Simulation summary

## PrFe₄B₄ (space group P4₂/n)
r²SCAN results
avg. Bader vol. (Pr): 17.9 Å³
avg. Bader vol. (Fe): 10.5 Å³
avg. Bader vol. (B): 9.7 Å³

## BaCaBiH (space group P4/nmm)
r2SCAN+rVV10 results
magnitude of e²qQ/h at the Ca site: 0.329 MHz
highest-frequency Ca NQR line: 0.071 MHz
electric field gradient V_zz at Bi: 10.4 ×10²¹ V/m²
η_Q(Bi): 0.00
magnitude of e²qQ/h at the Bi site: 106 MHz
highest-frequency Bi NQR line: 17.6 MHz

## MnFe₂Sn₃ (space group Cmmm), 119Sn Mössbauer parameters
r²SCAN results
mean IS (vs. CaSnO₃ or SnO₂): 1.89 mm/s

## Sc₅GeSe₅ (space group C2/m)
r²SCAN results
CIE 1976 lightness: 63
a* value: 0.00
CIELAB b*: -2
CIELAB chroma C*: 2

## Bi₂AlSe₂BrCl₄ (space group P1̄)
r2SCAN+rVV10 results
Pugh's ratio B/G: 1.79
v_l: 2.89 km s⁻¹
shear wave velocity: 1.64 km s⁻¹
v_m: 1.82 km s⁻¹
θ_D: 179 K
minimum lattice thermal conductivity: 0.37 W m-1 K-1

## La₄ZnSi₃ (space group Pmm2)
r²SCAN results
net magnetization: 0.00 μB/atom

## K₄CeAc₃O₈ (space group R3̄m)
r2SCAN+U results
avg. Bader vol. (K): 20.5 Å³
avg. Bader vol. (Ce): 19.2 Å³
avg. Bader vol. (Ac): 22.7 Å³
avg. Bader vol. (O): 18.1 Å³

## ScRh2Cu (space group P4/mmm)
r²SCAN results
bulk resistivity times mean free path along the axis where the product is largest: 10.5 ×10⁻¹⁶ Ω m²
spin polarization of the current: -3 %

## La₂PdPt₆B (space group R3̄m)
r²SCAN results
E_form: -0.86 eV/atom

## C₈H₉BF₅NS (space group P1̄)
HSE06 results
computed E_g (direct): 4.76 eV
computed band gap including spin-orbit coupling: 4.76 eV

## La2CuZnSi2 (space group P-6m2)
r²SCAN results
ω_p: 2.72 eV
RMS Fermi velocity: 2.89 ×10⁵ m/s
ρ_0λ product: 22.2 ×10⁻¹⁶ Ω m²
lowest plasma frequency ω_p: 1.02 eV
largest principal value of ω_p: 3.25 eV
resistivity–mean free path product along the best axis: 15.9 ×10⁻¹⁶ Ω m²

## Hf2ON2 (space group P1)
r²SCAN results
elastic constant C45: 7.6 GPa
elastic constant C46: 0.1 GPa
elastic constant C56: 0.1 GPa

## Y₂MgTe₃ (space group R3̄c)
r2SCAN+rVV10 results
avg. Bader vol. (Y): 17.4 Å³
avg. Bader vol. (Mg): 7.8 Å³
avg. Bader vol. (Te): 44.2 Å³

## Pd₈Sn₂P (space group C2/m)
r²SCAN results
Pd 4d orbital occupancy per atom: 9.3
Pd 4d-band center vs. E_F (occupied states): -3.06 eV
Sn 5s orbital occupancy per atom: 1.3
Sn 5s-band center vs. E_F (occupied states): -8.19 eV
Sn 5p orbital occupancy per atom: 2.6
Sn 5p-band center vs. E_F (occupied states): -3.98 eV

## FeOSe (space group P2₁/c)
r²SCAN results
K_0: 92 GPa

## YSc5Ru4 (space group P4/mmm)
r²SCAN results
Y 4d orbital occupancy per atom: 2.2
Y 4d-band center vs. E_F (occupied states): -1.00 eV
Sc 3d orbital occupancy per atom: 1.8
Sc 3d-band center vs. E_F (occupied states): -1.76 eV
Ru 4d orbital occupancy per atom: 7.6
Ru 4d-band center vs. E_F (occupied states): -1.78 eV